Na4MgTe2BrCl (I4mm); DFT-LDA; volume: 24.7 Å^3/atom